First-principles data

Formula, Symmetry, Case, Method, Remark, Result
Cd2ZrO4, I41/amd, "Cl substituting for O, 1 in 16", PBE, -, length of lattice vector a 6.782 Å; length of lattice vector c 9.402 Å; average nearest-neighbor distance at the doped site 2.718 Å; change in cell volume per atom 5.936 %
Pb3SeTe2 (110), I4/mmm, 12.7 Å thick film, AM05, -, electron affinity 3.51 eV
Pb2SSe (11-20), R-3m, 6.5 Å thick film, PBE, -, average nearest-neighbor distance 2.926 Å; film thickness (nucleus to nucleus) 4.300 Å; shortest interatomic contact 2.879 Å
Ta2NbP3, -, "(10-10) film, about 10 Å thick ({11-20} on the underlying hexagonal axes), with W for the outermost Ta", PBEsol, -, average nearest-neighbor distance 2.458 Å; thickness between the outermost atoms 8.307 Å; distance from a substituted site to the nearest host atom in the film 2.387 Å
Rh2P, Fm-3m, "(111) surface, 19.0 Å film", r²SCAN, -, "near-Fermi-level density of states (DOS, window half-width ≈ 0.2 eV) 0.320 states/eV per atom"
dichromium triselenide (Cr2Se3), R-3, "neutral interstitial O atom (O_i), 30 atoms/cell", r²SCAN, "doubtful: the average over energy may be far from the value at the Fermi level itself, and can even change the other way", "near-Fermi-level density of states (DOS, window half-width ≈ 0.4 eV) 0.103 states/eV per atom"
CdGeI4, Pm, "sheet, 3 layers", LDA, -, energy of cleavage 0.20 J m⁻²
SnGe (10-10), P6_3mc, 7.4 Å layer with hydrogen surface passivation, LDA, -, excess energy per unit surface area vs. the bulk and free H2 molecules 0.339 J m⁻²